| crystal | symmetry | method | excess enthalpy over a mechanical mixture of P63mc CdS and P63mc HgS [meV per atom] |
|---|---|---|---|
| HgCd2S3 | No. 36 | PET-OMat-S (machine-learned potential) | 2.149 |